{"formula": "a free-standing (001) film of 6 cation layers cut from polar orthorhombic (Pca21) Hf0.5Zr0.5O2", "case": "polar axis c, Hf and Zr in alternate planes, 1×2 cell, with 2 × (OH⁻ added on the positive face and H⁺ added on the negative face), doped with 2 Gd for Hf and 1 O vacancy per 53 Å² cell, dopants in the outermost cation layer at the polarization's negative face", "xc": "r²SCAN on r²SCAN+rVV10 geometries", "remark": "not checked against measurements; sensitive to the arrangement of H", "change in the vacuum level difference across the slab relative to the undoped slab (positively polarised face minus negatively polarised face) [eV]": -0.44}
{"formula": "freestanding HfO2 membrane with (001) faces and 6 cation layers, derived from the polar oIII polymorph (Pca2_1)", "case": "polar axis c, 1×2 cell, with 2 × (OH⁻ added on the positive face and H⁺ added on the negative face), doped with 1 Y for Hf and 1 interstitial H per 52 Å² cell, dopants in the outermost cation layer at the polarization's negative face", "xc": "r²SCAN+rVV10", "remark": "not checked against measurements; sensitive to the arrangement of H", "change in the vacuum level difference across the slab relative to the undoped slab (positively polarised face minus negatively polarised face) [eV]": 0.17}
{"formula": "freestanding ZrO2 membrane with (001) faces and 6 cation layers, derived from the polar oIII polymorph (Pca2_1)", "case": "polar axis c, 1×2 cell, with 2 × (OH⁻ added on the positive face and H⁺ added on the negative face), doped with 1 Al for Zr and 1 interstitial H per 53 Å² cell, dopants in the outermost cation layer at the polarization's positive face", "xc": "PBEsol on r²SCAN+rVV10 geometries", "remark": "not checked against measurements; sensitive to the arrangement of H", "change in the vacuum level difference across the slab relative to the undoped slab (positively polarised face minus negatively polarised face) [eV]": -0.25}
{"formula": "a free-standing (001) film of 6 cation layers cut from polar orthorhombic (Pca21) HfO2", "case": "polar axis c, 1×2 cell, with 2 × (OH⁻ added on the positive face and H⁺ added on the negative face), doped with 1 Be for Hf and 1 O vacancy per 52 Å² cell, dopants in the outermost cation layer at the polarization's positive face", "xc": "r²SCAN+rVV10", "remark": "not checked against measurements; includes a lasting rearrangement of the host; sensitive to the arrangement of H", "change in the vacuum level difference across the slab relative to the undoped slab (positively polarised face minus negatively polarised face) [eV]": 0.22}
{"formula": "freestanding HfO2 membrane with (001) faces and 6 cation layers, derived from the polar oIII polymorph (Pca2_1)", "case": "polar axis c, 1×2 cell, with 2 × (OH⁻ added on the positive face and H⁺ added on the negative face), doped with 2 La for Hf and 1 O vacancy per 52 Å² cell, dopants in the outermost cation layer at the polarization's positive face", "xc": "r²SCAN+rVV10", "remark": "not checked against measurements; sensitive to the arrangement of H", "change in the vacuum level difference across the slab relative to the undoped slab (positively polarised face minus negatively polarised face) [eV]": -0.35}
{"formula": "freestanding Hf0.5Zr0.5O2 membrane with (001) faces and 6 cation layers, derived from the polar oIII polymorph (Pca2_1)", "case": "polar axis c, Hf and Zr in alternate planes, 1×2 cell, with 2 × (OH⁻ added on the positive face and H⁺ added on the negative face), doped with 2 Y for Hf and 1 O vacancy per 53 Å² cell, dopants in the middle layers", "xc": "LDA on r²SCAN+rVV10 geometries", "remark": "not checked against measurements; the doped film is only metastable; includes a lasting rearrangement of the host; sensitive to the arrangement of H; its sign can depend on which middle layer the dopants took", "change in the vacuum level difference across the slab relative to the undoped slab (positively polarised face minus negatively polarised face) [eV]": -0.73}
{"formula": "a free-standing (001) film of 6 cation layers cut from polar orthorhombic (Pca21) HfO2", "case": "polar axis c, 1×2 cell, with 2 × (OH⁻ added on the positive face and H⁺ added on the negative face), doped with 2 In for Hf and 1 O vacancy per 52 Å² cell, dopants in the middle layers", "xc": "r²SCAN+rVV10", "remark": "not checked against measurements; sensitive to the arrangement of H; its sign can depend on which middle layer the dopants took", "change in the vacuum level difference across the slab relative to the undoped slab (positively polarised face minus negatively polarised face) [eV]": -1.45}
{"formula": "freestanding Hf0.5Zr0.5O2 membrane with (001) faces and 6 cation layers, derived from the polar oIII polymorph (Pca2_1)", "case": "polar axis c, Hf and Zr in alternate planes, 1×2 cell, with 2 × (OH⁻ added on the positive face and H⁺ added on the negative face), doped with 1 Si for Hf per 53 Å² cell, dopants in the outermost cation layer at the polarization's negative face", "xc": "LDA on r²SCAN+rVV10 geometries", "remark": "not checked against measurements; includes a lasting rearrangement of the host; sensitive to the arrangement of H", "change in the vacuum level difference across the slab relative to the undoped slab (positively polarised face minus negatively polarised face) [eV]": -1.31}